First-principles data

A Zn atom (bonded to 3 O; to 4 O without the defect; 3.23 Å from the defect) at an O vacancy (charge 0; the missing O was bonded to 1 In, 1 Ga and 2 Zn; nearest metals Zn at 1.6 Å, In at 1.9 Å, Zn at 2.3 Å, Ga at 2.5 Å and Zn at 3.2 Å) in non-crystalline In–Ga–Zn oxide with [In]:[Ga]:[Zn] = 1:1:2 was studied in LAK on r²SCAN geometries (remark: such values missed their lab check; a learned potential made the glass; it may ionize in a larger cell; includes a lasting rearrangement of the glass), where its ⁶⁷Zn quadrupole coupling constant (C_Q) equals 52.1 MHz.

A Zn atom (bonded to 4 O; 3.30 Å from the defect) at an O vacancy (charge 0; the missing O was bonded to 1 In, 1 Ga and 2 Zn; nearest metals Ga at 1.5 Å, Zn at 1.7 Å, In at 2.3 Å, Zn at 2.6 Å and Zn at 3.3 Å) in amorphous InGaZnO4 was studied in r2SCAN (remark: such values missed their lab check; a learned potential made the glass), where its ⁶⁷Zn quadrupole coupling constant (C_Q) equals 17.6 MHz and its EFG asymmetry parameter η equals 0.48.

Within LAK on r²SCAN geometries, a Zn atom (bonded to 3 O; to 4 O without the defect; 1.77 Å from the defect) at an O vacancy (charge 0; the missing O was bonded to 1 In, 1 Ga and 1 Zn; nearest metals In at 1.1 Å, Zn at 1.8 Å, Ga at 2.9 Å, Zn at 3.1 Å and Zn at 3.3 Å) in non-crystalline In–Ga–Zn oxide with [In]:[Ga]:[Zn] = 1:1:4 (remark: such values missed their lab check; a learned potential made the glass) is found to have a ⁶⁷Zn quadrupole coupling constant (C_Q) of 21.9 MHz.

A Zn atom (bonded to 5 O; 3.65 Å from the defect) at an O vacancy (charge +2; the missing O was bonded to 1 In and 2 Zn; nearest metals Zn at 2.2 Å, In at 2.6 Å, Zn at 2.9 Å, Zn at 3.2 Å and In at 3.2 Å) in non-crystalline In–Ga–Zn oxide with [In]:[Ga]:[Zn] = 3:1:2 was studied in r2SCAN (remark: such values missed their lab check; a learned potential made the glass; the sign means little, as η is near 1), where its ⁶⁷Zn quadrupole coupling constant (C_Q) equals -30.1 MHz and its EFG asymmetry parameter η equals 0.91.

A Zn atom (bonded to 5 O; 3.40 Å from the defect) at an O vacancy (charge +2; the missing O was bonded to 2 In and 1 Ga; nearest metals In at 2.3 Å, In at 2.3 Å, Ga at 2.4 Å, Zn at 2.6 Å and Zn at 3.4 Å) in non-crystalline In–Ga–Zn oxide with [In]:[Ga]:[Zn] = 4:2:3 was studied in LAK on r²SCAN geometries (remark: such values missed their lab check; a learned potential made the glass), where its ⁶⁷Zn quadrupole coupling constant (C_Q) equals 13.3 MHz.

Within r2SCAN, a Zn atom (bonded to 5 O; 3.90 Å from the defect) at an O vacancy (charge +2; the missing O was bonded to 2 In and 2 Zn; nearest metals In at 1.8 Å, Zn at 2.2 Å, Zn at 2.5 Å, In at 2.9 Å and Zn at 3.2 Å) in amorphous indium zinc oxide with an atomic In:Zn ratio of 1:5 (remark: such values missed their lab check; a learned potential made the glass) is found to have a ⁶⁷Zn quadrupole coupling constant (C_Q) of -16.9 MHz and an EFG asymmetry parameter η of 0.56.

Within r2SCAN, a Zn atom (bonded to 5 O at 1.91 to 2.22 Å) in amorphous In-Ga-Zn oxide (In:Ga:Zn = 1:3:2) (defect-free, quenched sample 3) (remark: such values missed their lab check; a learned potential made the glass) is found to have a ⁶⁷Zn quadrupole coupling constant (C_Q) of -16.8 MHz and an EFG asymmetry parameter η of 0.88.

Within HSE06 on r²SCAN geometries, a Zn atom (bonded to 4 O; to 5 O without the defect; 2.70 Å from the defect) at an O vacancy holding one H (charge -1; as H on metal; the missing O was bonded to 4 Zn; nearest metals Zn at 1.7 Å, Zn at 2.1 Å, Zn at 2.2 Å, Zn at 2.7 Å and Ga at 3.1 Å) in amorphous Ga-Zn oxide (Ga:Zn = 1:5) (remark: such values missed their lab check; a learned potential made the glass; it may ionize in a larger cell; metals trap two of the electrons, and in HSE06 such forms are almost never as stable as charge +1) is found to have a ⁶⁷Zn quadrupole coupling constant (C_Q) of 23.3 MHz.

A Zn atom (bonded to 5 O; to 6 O without the defect; 3.47 Å from the defect) at an O vacancy holding one H (charge +1; as H on metal; the missing O was bonded to 2 In, 1 Ga and 1 Zn; nearest metals In at 1.8 Å, Zn at 2.2 Å, Ga at 2.2 Å, In at 2.5 Å and Zn at 3.4 Å) in amorphous In-Ga-Zn oxide (In:Ga:Zn = 1:3:6) was studied in r2SCAN (remark: such values missed their lab check; a learned potential made the glass; includes a lasting rearrangement of the glass), where its ⁶⁷Zn quadrupole coupling constant (C_Q) equals -21.8 MHz and its EFG asymmetry parameter η equals 0.71.

A Zn atom (bonded to 5 O at 1.98 to 2.43 Å) in amorphous In-Ga-Zn oxide (In:Ga:Zn = 5:1:6) (defect-free, quenched sample 2) was studied in r2SCAN (remark: such values missed their lab check; a learned potential made the glass), where its ⁶⁷Zn quadrupole coupling constant (C_Q) equals -15.8 MHz and its EFG asymmetry parameter η equals 0.58.

Within r2SCAN, a Zn atom (bonded to 4 O at 1.92 to 2.06 Å) in non-crystalline In–Ga–Zn oxide with [In]:[Ga]:[Zn] = 2:1:2 (defect-free, quenched sample 4) (remark: such values missed their lab check; a learned potential made the glass; the sign means little, as η is near 1) is found to have a ⁶⁷Zn quadrupole coupling constant (C_Q) of 11.9 MHz and an EFG asymmetry parameter η of 0.99.

A Zn atom (bonded to 4 O; 3.27 Å from the defect) at interstitial H (charge +1; as a hydroxyl; nearest metals Zn at 2.5 Å, Zn at 2.5 Å, Zn at 2.7 Å, Zn at 2.9 Å and Zn at 3.2 Å) in amorphous Ga-Zn oxide (Ga:Zn = 1:2) was studied in r2SCAN (remark: such values missed their lab check; a learned potential made the glass; includes a lasting rearrangement of the glass), where its ⁶⁷Zn quadrupole coupling constant (C_Q) equals -32.4 MHz and its EFG asymmetry parameter η equals 0.62.